{"formula": "TiV6Mo5", "case": "(010) film, about 13 Å thick ({110} on the underlying cubic axes)", "xc": "HSE06", "work function Φ [eV]": 4.81}
{"formula": "ordered GaAs0.8Sb0.2", "sg": "I-4, tetragonal", "case": "neutral As self-interstitial (As_i), supercell size: 40 atoms, reference: pure elements", "xc": "MACE-MPA-0 (machine-learned potential)", "E_f [eV]": 2.45}
{"formula": "Ru5Ir", "sg": "P-62m", "xc": "r²SCAN", "unit cell dimension a [angstrom]": 4.695, "lattice parameter c [angstrom]": 4.276, "crystal density [g/cm³]": 14.19, "average nearest-neighbor distance [angstrom]": 2.648, "shortest nearest-neighbor distance [angstrom]": 2.647}
{"formula": "Ni2PTe2", "sg": "P63/mmc, hexagonal", "case": "Pt-for-Ni substitution (Pt_Ni), 1 in every 12 substituted", "xc": "HSE06+D3(BJ)", "substitution energy [eV]": 0.06}
{"formula": "K2B2S7", "sg": "P-1, triclinic", "case": "neutral vacant S site (Va_S) (site 2 of 4), supercell size: 44 atoms, reference: pure elements", "xc": "r²SCAN", "E_f [eV]": 0.94}
{"formula": "BaSnCuSe3", "sg": "P21/m, monoclinic", "xc": "r²SCAN", "atomic volume [A^3/atom]": 27.2}
{"formula": "Cd2Al8Sb2AsP5Se2", "sg": "Pm, monoclinic", "xc": "HSE06", "mixing energy relative to CdAl4SbAs3Se and CdAl4SbP3Se in the Pm structure [meV per atom]": -0.024}
{"formula": "Pt2Sn", "sg": "I4/mmm, tetragonal", "case": "(100) surface plane, film thickness 7.8 Å", "xc": "PET-MAD-S 1.6 (machine-learned potential)", "surface energy σ [J m-2]": 1.44}
{"formula": "Mo2Ru5", "sg": "R-3m, rhombohedral", "case": "(11-20) surface plane, film thickness 4.0 Å", "xc": "LDA", "density of states within about 0.2 eV of the Fermi energy [states/eV per atom]": 1.450}
{"formula": "BaScAgS2Se", "sg": "Cmcm", "xc": "vdW-DF-C09", "remark": "doubtful: it includes the strain energy of another functional's geometry", "ΔHf [eV atom⁻¹]": -1.70}
{"formula": "AlB2-type YB2", "sg": "P6/mmm", "case": "Na substituting for Y, 1 in 8", "xc": "HSE06", "remark": "doubtful: it includes the strain energy of another functional's geometry", "substitution energy [eV]": 3.25}
{"formula": "HfNb2N", "sg": "P4/nmm", "xc": "r²SCAN", "atomic volume [A^3/atom]": 15.1}
{"formula": "VNiGe", "sg": "P21/m, monoclinic", "case": "(010) surface plane, film thickness 6.1 Å", "xc": "HSE06", "work function Φ [eV]": 4.68}
{"formula": "Cu2AlTeSe2", "sg": "Cmc21, orthorhombic", "case": "(100) surface plane, film thickness 11.8 Å", "xc": "r²SCAN", "density of states within about 0.2 eV of the Fermi energy [states/eV per atom]": 0.641}
{"formula": "IrNi", "sg": "I41/amd", "xc": "r²SCAN", "density of states within about 0.2 eV of the Fermi energy [states/eV per atom]": 1.068, "average electron speed at the Fermi level [10⁵ m/s]": 3.522}
{"formula": "MnFeS3", "sg": "P21/m, monoclinic", "case": "(010) surface plane, film thickness 9.7 Å", "xc": "HSE06", "remark": "doubtful: it includes the strain energy of another functional's geometry", "surface energy σ [J m-2]": 0.81}
{"formula": "PdRhSe3", "sg": "R-3, rhombohedral", "xc": "PET-OMAD-S (machine-learned potential)", "ΔHf [eV atom⁻¹]": -0.37}
{"formula": "tetragonal BiOCl", "sg": "P4/nmm, tetragonal", "case": "free-standing 2D crystal, 2 ML", "xc": "r2SCAN+D3(BJ)", "conduction-band effective mass [m_0]": 0.29}
{"formula": "Ga7P3As4", "sg": "R3, rhombohedral", "case": "Hg-for-Ga substitution (Hg_Ga) (site 3 of 3), 1 in every 14 substituted", "xc": "PBEsol", "substitution energy [eV]": 1.70}
{"formula": "YAg2Al2", "sg": "Cmme, orthorhombic", "case": "In-for-Al substitution (In_Al) (5-fold site), 1 in every 12 substituted", "xc": "PBEsol", "density of states within about 0.4 eV of the Fermi energy [states/eV per atom]": 0.509}
{"formula": "CaCo2SiGe", "sg": "I4mm, tetragonal", "case": "Sn-for-Si substitution (Sn_Si), 1 in every 5 substituted", "xc": "HSE06", "remark": "doubtful: it includes the strain energy of another functional's geometry", "substitution energy [eV]": 1.46}
{"formula": "Y4Hf4Zn7Cd", "sg": "I4/mmm, tetragonal", "case": "dopant pair: middle", "xc": "r²SCAN", "shortest Cd···Cd pair distance d_min [angstrom]": 3.724}
{"formula": "ZrPtSSe3", "sg": "Cm, monoclinic", "case": "free-standing 2D crystal, 2 ML", "xc": "HSE06+D3", "conduction-band effective mass [m_0]": 0.38}
{"formula": "Pd3Au2SnAs2", "sg": "Cm, monoclinic", "xc": "LDA", "remark": "doubtful: it includes the strain energy of another functional's geometry", "ΔHf [eV atom⁻¹]": -0.21}
{"formula": "Pd8AgZn2", "sg": "Immm, orthorhombic", "xc": "r²SCAN", "ΔHf [eV atom⁻¹]": -0.21}
{"formula": "Al3GaP2As2", "sg": "I4/mmm, tetragonal", "xc": "vdW-DF3-opt2", "density of states within about 0.4 eV of the Fermi energy [states/eV per atom]": 0.426, "mixing energy relative to Al2PAs and Ga2PAs in the P4/mmm structure [meV per atom]": 12.21}
{"formula": "BaRuRhP2", "sg": "I-4m2, tetragonal", "case": "neutral vacant P site (Va_P), cell size N_atoms = 25", "xc": "SOGGA", "density of states within about 0.4 eV of the Fermi energy [states/eV per atom]": 0.391}
{"formula": "Rh8CoNi", "sg": "P2/m, monoclinic", "xc": "optB88-vdW", "remark": "doubtful: it includes the strain energy of another functional's geometry", "mixing energy relative to Rh4Co and Rh4Ni in the R-3m structure [meV per atom]": 0.616}
{"formula": "Cs2TeI4", "sg": "I4/mmm, tetragonal", "xc": "PBEsol+D3(BJ)", "hole effective mass (harmonic mean over directions) [m_0]": 4.758}
{"formula": "wurtzite ZnSe", "sg": "P63mc", "case": "Pb substituting for Zn, 1 in 18", "xc": "PBEsol", "substitution energy [eV]": 1.53}
{"formula": "YI3", "case": "Hf-for-Y substitution (Hf_Y) in a sheet, 1 in every 8 substituted", "xc": "PBEsol", "E_vac − E_VBM [eV]": 3.96}
{"formula": "CrIr3", "sg": "Pm-3m, cubic", "case": "(111) surface plane, film thickness 6.5 Å", "xc": "PBEsol", "remark": "doubtful", "work function Φ [eV]": 5.37}